compound	space group	system	functional	electron affinity [eV]
SnPb2STe2	P3m1	(11-20)-oriented surface, 6.6-Å-thick slab	MS1	3.91
AgSrP	P63/mmc	(11-20)-oriented surface, 6.5-Å-thick slab	HSE06 hybrid DFT	3.63